At the HSE12s level, Cd3AsClI2 (space group Pm) shows a transverse speed of sound in a polycrystal of 1.286 km/s and an elastic Debye temperature of 130.0 K. According to PBEsol, ordered K3AuSe1.5S0.5 (space group R3) has a transverse speed of sound in a polycrystal of 1.500 km/s and an elastic Debye temperature of 155.3 K. According to PBEsol, Al1 In3 N1 P1 Sb2 (space group Pm) has a transverse speed of sound in a polycrystal of 2.141 km/s and an elastic Debye temperature of 245.4 K. At the HSEsol level, Pb3WO6 (space group C2/m) shows a transverse speed of sound in a polycrystal of 1.704 km/s and an elastic Debye temperature of 230.7 K. At the PBEsol level, MgCdSn2O6 (space group Pm) shows a transverse speed of sound in a polycrystal of 2.583 km/s and an elastic Debye temperature of 357.6 K. According to PBEsol, As1 Au1 Cs2 (space group Cmcm) has a transverse speed of sound in a polycrystal of 0.975 km/s and an elastic Debye temperature of 99.72 K. According to PBEsol, Al7 As3 P2 Sb2 (space group R3m) has a transverse speed of sound in a polycrystal of 3.212 km/s and an elastic Debye temperature of 369.9 K. At the HSEsol level, Al1 N3 Si1 Zn1 (space group P21) shows a transverse speed of sound in a polycrystal of 5.390 km/s and an elastic Debye temperature of 822.7 K. At the PET-OMat-S (machine-learned potential) level, Au1 Br3 Cs3 Rb1 (space group Amm2) shows a transverse speed of sound in a polycrystal of 1.144 km/s and an elastic Debye temperature of 103.7 K. At the PET-MAD-S 1.6 (machine-learned potential) level, In4 Lu1 Sc3 (space group I4/mmm) shows a transverse speed of sound in a polycrystal of 2.252 km/s and an elastic Debye temperature of 261.7 K. At the PBEsol level, ordered Cd0.4Zn0.6S0.6Se0.4 (space group Imm2) shows a transverse speed of sound in a polycrystal of 2.211 km/s and an elastic Debye temperature of 261.5 K. At the HSE06 level, ordered Mg0.5Zn0.5Y2ScN (space group I4/mmm) shows a transverse speed of sound in a polycrystal of 3.755 km/s and an elastic Debye temperature of 449.0 K. According to PBEsol, ordered Sr2Zn0.5Cd0.5PAs (space group Pm) has a transverse speed of sound in a polycrystal of 1.933 km/s and an elastic Debye temperature of 212.3 K. At the HSE06 level, Ag1 Sr2 Zn1 (space group Amm2) shows a transverse speed of sound in a polycrystal of 1.475 km/s and an elastic Debye temperature of 153.7 K. At the SevenNet-0 (machine-learned potential) level, Ag1 Fe4 Pd6 Zn1 (space group I4/mmm) shows a transverse speed of sound in a polycrystal of 1.953 km/s and an elastic Debye temperature of 269.4 K. At the PET-MAD-S 1.6 (machine-learned potential) level, Ba4 Hf1 O8 Sn1 (space group Cmmm) shows a transverse speed of sound in a polycrystal of 2.983 km/s and an elastic Debye temperature of 387.7 K. According to PBEsol, ordered Sr0.5Ca0.5SnO3 (space group Amm2) has a transverse speed of sound in a polycrystal of 3.433 km/s and an elastic Debye temperature of 488.5 K. According to Stillinger-Weber (force field), S1 Se1 Te1 Zn3 (space group Cc) has a transverse speed of sound in a polycrystal of 2.598 km/s and an elastic Debye temperature of 301.1 K. At the PBEsol level, Bi1 K2 Li4 Sb1 (space group Pmm2) shows a transverse speed of sound in a polycrystal of 1.836 km/s and an elastic Debye temperature of 200.3 K. At the PET-OMat-S (machine-learned potential) level, ordered Hf0.5Zr0.5Pt2Ni (space group I4/mmm) shows a transverse speed of sound in a polycrystal of 2.523 km/s and an elastic Debye temperature of 337.3 K. According to PBEsol, ordered Cu2Sn0.5Si0.5S3 (space group Cm) has a transverse speed of sound in a polycrystal of 2.684 km/s and an elastic Debye temperature of 340.2 K. According to r²SCAN, Bi2 Eu1 Mn2 (space group P-3m1) (remark: not the ground state) has a transverse speed of sound in a polycrystal of 1.691 km/s and an elastic Debye temperature of 180.3 K. According to PBEsol, In3Ga2Al2P7 (space group R3m) has a transverse speed of sound in a polycrystal of 3.167 km/s and an elastic Debye temperature of 372.5 K. At the PBEsol level, ordered FrKBr1.5Cl0.5 (space group Pm) shows a transverse speed of sound in a polycrystal of 1.270 km/s and an elastic Debye temperature of 122.9 K.